{"formula": "amorphous SiO2 with 4.1 OH per nm²", "case": "adsorbed product of the step O-H* + SiMe3(OMe) → O-SiMe2(OMe)* + CH4, coverage 0.69 per nm²", "xc": "r2SCAN on r2SCAN+rVV10 geometries", "remark": "one small patch, and a learned potential made the glass; the surface is metastable, as it has a lower form; the product may have lower forms", "E_vac(with adsorbate) − E_vac(without adsorbate) [eV]": -0.19}